We ran HISS on interstitial Ag in monoclinic HfO2 (space group P21/c) (net spin 0 μB at charge +3 and 1 μB at charge +2) (remark: the host also self-traps holes; such values missed their lab check) and found that its vertical photoluminescence energy for hole capture at charge +2 is 0.28 eV and its vertical absorption energy for exciting a valence band electron to the defect at charge +3 is 2.78 eV.